According to HISS, O vacancy with 2 added H atoms near the amorphous HfO2/amorphous SiO2 interface (1.5 Å from interface 1 on the amorphous SiO2 side) (remark: one site in one model; includes a wider rearrangement of the stack; the same calculation in HSE06 missed its lab check) has a Fermi level above the amorphous HfO2 VBM at which charge states +2 and 0 have equal formation energy of 3.78 eV.